Calculated properties

ZrSn2O6 in P-31m / DFT (r2SCAN) / calculated band gap: 3.95 eV
Nb4InC3 in P63/mmc / DFT (r2SCAN) / volume: 13.5 Å³ per atom
Ta2Be3(01-12) surface in P-3m1 / DFT (r2SCAN) / surface energy: 2.73 J/m²
MgMoO4 in P-1, no spin / DFT (r2SCAN) / density: 4.70 g/cm³ / cohesive energy: 5.59 eV/atom
La2NiBi in Pnma / DFT (r2SCAN) / bulk modulus: 50 GPa
PbTb2Te4 in P2/m / hybrid DFT (HSE06) (remark: 4f levels left out) / calculated least direct gap: 1.66 eV / calculated band gap with spin-orbit coupling: 1.35 eV [observed: PbTb2Te4 (phase not stated): band gap = 0.49 eV]
La4PtCu3 in Pmm2 / DFT (r2SCAN) / shear modulus: 11 GPa / Young's modulus: 31 GPa
BaZn(SeO3)2 in P21/c / hybrid DFT (HSE06) / calculated band gap: 5.36 eV [observed: BaZn(SeO3)2 (phase not stated): optical gap = 3.8 eV (monoclinic)]
LiSnSe2 in R-3m / hybrid DFT (HSE06) / formation energy: -0.72 eV per atom
Ge2BSb in I-42d / DFT (r2SCAN) / density: 5.72 g/cm³ / energy above competing phases: 183 meV/atom / cohesive energy: 3.93 eV/atom
Hg5TeS4 in P3m1 / r2SCAN+rVV10 / density: 7.66 g/cm³ / energy above competing phases: 63 meV/atom / cohesive energy: 2.02 eV/atom / states at Fermi level: 0.05 per eV per atom
Sb2SiTe4 in R-3m, interstitial N / the study of a defect (r2SCAN+rVV10, against HSE06's band edges) / defect's formation energy in mid-gap, under the growth that favours it: 3.09 eV / interstitial's formation energy in mid-gap, from its element: 0.77 eV
ErFe3Ge2 in P63/mmc / DFT (r2SCAN) / formation energy: -0.37 eV per atom
SrZrTeO6(0001) surface in P312 / DFT (r2SCAN) / surface energy: 0.78 J/m²
CaTi2O5 in Pbam / the study of doping limits (r2SCAN, against HSE06's band edges) / n-type doping limit below the conduction-band bottom: -0.60 eV / p-type doping limit above the valence-band top: 1.60 eV
LiBaP in P63/mmc, (10-10) surface / DFT (r2SCAN) / ionization potential: 3.20 eV